DFT-r2SCAN run on Cl substituting for Mo at the coincidence interface of tetragonal MoSi2(110) with Ta-terminated WC-type TaN(0001), most stable site, one solute atom per 0.71 nm², matched at 4:9 surface cells, rotated by 0.1°, TaN strained by 2.8% and 2.5% (remark: an idealized interface, with no sites tried inside the TaN) finished: closest Cl-Si separation at the solute atom = 2.44 Å, closest Cl-Mo separation at the solute atom = 2.65 Å, closest Cl-Ta separation at the solute atom = 2.67 Å, Cl solute charge from Bader analysis = -0.82 e, atomic volume of the Cl solute (Voronoi) = 16.9 Å3